Relaxed structures from a DFT study of Ga at the coincidence interface of Cu(111) with Al-terminated α-Al2O3(0001)

They can include metastable forms and reference structures, such as a clean host or a free molecule. Learned potentials proposed many of the starting structures, and made any amorphous part.

A slab (Al32Cu94GaO48), relaxed in r2SCAN with the first 29 atoms held:
175
Lattice="8.8491 2.1896 0 -6.3208 6.5688 0 0 0 36.88" pbc="T T F"
O 0.33 1.472 13.375
O -2.054 2.278 13.415
O 4.767 2.576 13.393
O 2.378 3.343 13.393
O -0.175 3.919 13.4
O -2.837 4.761 13.4
O 4.237 5.027 13.393
O -5.208 5.547 13.375
O 1.584 5.838 13.415
O -0.777 6.645 13.4
O -3.318 7.209 13.415
O 1.09 8.306 13.375
Al 1.89 1.812 13.943
Al 6.336 2.918 13.943
Al -1.263 5.108 13.944
Al 3.155 6.215 13.943
Cu -2.489 2.88 16.008
Cu 0.013 2.957 16.011
Cu -3.764 5.079 16.011
Cu 1.28 5.161 16.008
Cu -2.579 7.284 16.008
Cu -0.038 7.289 16.011
Cu 1.235 0.764 16.216
Cu 2.517 2.939 16.158
Cu 5.047 2.898 16.158
Cu 7.571 2.875 16.216
Cu 3.818 5.109 16.158
Cu 2.575 7.307 16.216
Cu -1.263 5.108 16.338
Al -3.159 3.283 6.499
Al 1.266 4.379 6.499
Al -6.319 6.568 6.499
Al -1.895 7.663 6.499
O -1.109 1.205 6.764
O 3.316 2.3 6.765
O 0.777 2.816 6.765
O -1.56 3.643 6.766
O 5.201 3.909 6.765
O -4.268 4.489 6.765
O 2.864 4.737 6.765
O 0.155 5.583 6.766
O -2.383 6.099 6.766
O -4.72 6.927 6.765
O 2.041 7.194 6.765
O -0.297 8.021 6.765
Al 1.898 1.824 7.716
Al 6.322 2.919 7.716
Al -1.263 5.108 7.719
Al 3.162 6.203 7.716
Al -0.631 2.554 7.953
Al 3.794 3.649 7.953
Al -3.791 5.838 7.953
Al 0.633 6.933 7.953
O 2.886 0.793 8.973
O 0.511 1.485 8.97
O 7.309 1.888 8.97
O 4.935 2.58 8.973
O 2.298 3.195 8.973
O -0.276 4.077 8.975
O 6.721 4.29 8.973
O -2.649 4.77 8.975
O 4.149 5.171 8.973
O 1.775 5.863 8.973
O -0.863 6.478 8.975
O 3.561 7.573 8.97
Al -3.159 3.284 9.878
Al 1.265 4.378 9.878
Al -6.319 6.568 9.872
Al -1.894 7.663 9.878
Al 1.899 1.825 10.302
Al 6.32 2.919 10.302
Al -1.263 5.108 10.305
Al 3.163 6.201 10.302
O -0.982 1.035 11.193
O 3.445 2.126 11.203
O 0.86 3.013 11.195
O -1.775 3.619 11.204
O 5.287 4.108 11.203
O -4.139 4.317 11.195
O 2.65 4.712 11.203
O 0.284 5.409 11.204
O -2.297 6.297 11.204
O -4.931 6.902 11.193
O 2.124 7.388 11.193
O -0.51 7.995 11.195
Al -0.633 2.554 12.204
Al 3.794 3.649 12.213
Al -3.79 5.84 12.204
Al 0.634 6.931 12.204
Al -6.319 6.568 12.437
Al 4.433 1.099 12.451
Al 1.266 4.37 12.451
Al 5.683 5.476 12.451
Cu -1.25 2.212 18.143
Cu -3.775 6.538 18.141
Cu 1.233 6.561 18.142
Cu 1.247 2.201 18.186
Cu 3.776 2.178 18.158
Cu 6.315 2.161 18.186
Cu -2.558 4.337 18.184
Cu 0.047 4.367 18.186
Cu 2.531 4.391 18.159
Cu 5.07 4.362 18.159
Cu -1.282 6.607 18.187
Cu 3.815 6.571 18.186
Cu 2.528 8.753 18.234
Cu 2.521 1.439 20.214
Cu -0.006 1.456 20.247
Cu 5.046 1.458 20.243
Cu -1.262 3.643 20.225
Cu 1.274 3.639 20.242
Cu 3.79 3.638 20.221
Cu 6.328 3.638 20.215
Cu -5.051 5.825 20.246
Cu -2.529 5.821 20.225
Cu -0.009 5.829 20.226
Cu 2.52 5.835 20.214
Cu 5.048 5.815 20.242
Cu 1.256 8.011 20.245
Cu 1.256 0.716 22.303
Cu -2.53 2.903 22.29
Cu -0.006 2.91 22.297
Cu 2.525 2.898 22.291
Cu 5.052 2.909 22.292
Cu 7.577 2.902 22.304
Cu -3.794 5.09 22.298
Cu -1.271 5.093 22.304
Cu 1.255 5.098 22.291
Cu 3.779 5.094 22.291
Cu -2.539 7.278 22.29
Cu -0.012 7.28 22.298
Cu 2.523 7.282 22.303
Cu 3.785 2.167 24.35
Cu 2.514 4.358 24.349
Cu -1.269 2.17 24.361
Cu 1.25 2.173 24.363
Cu 6.307 2.165 24.364
Cu -2.538 4.356 24.368
Cu -0.009 4.362 24.366
Cu 5.046 4.364 24.35
Cu -3.807 6.544 24.362
Cu -1.28 6.549 24.368
Cu 3.786 6.548 24.364
Cu 1.25 6.554 24.361
Cu 2.517 8.738 24.375
Cu -0.012 1.439 26.439
Cu 2.517 1.431 26.405
Cu 5.041 1.428 26.43
Cu -1.271 3.623 26.428
Cu 1.245 3.628 26.429
Cu 3.779 3.625 26.399
Cu 6.309 3.628 26.404
Cu -5.069 5.81 26.439
Cu -2.548 5.811 26.428
Cu -0.016 5.821 26.426
Cu 2.509 5.814 26.405
Cu 5.049 5.817 26.431
Cu 1.247 8.003 26.441
Cu 2.481 2.904 28.434
Cu 5.047 2.856 28.433
Cu 3.805 5.101 28.436
Cu 1.232 0.691 28.487
Cu -2.525 2.912 28.5
Cu -0.023 2.873 28.538
Cu 7.585 2.88 28.488
Cu -3.818 5.096 28.536
Cu 1.216 5.084 28.495
Cu -2.535 7.243 28.504
Cu 0.002 7.269 28.538
Cu 2.512 7.283 28.492
Ga -1.282 5.079 28.665
Cu 2.523 1.532 30.345
Cu 6.208 3.59 30.344
Cu 2.578 5.727 30.345
Cu 3.778 3.613 30.369
